| Formula | Space group | Method | Ca 3d contribution to N(EF) in states per eV per Ca atom | Hf 5d contribution to N(EF) in states per eV per Hf atom |
|---|---|---|---|---|
| HfMg14Ca | P-6m2 | r2SCAN meta-GGA | 0.76 | 2.18 |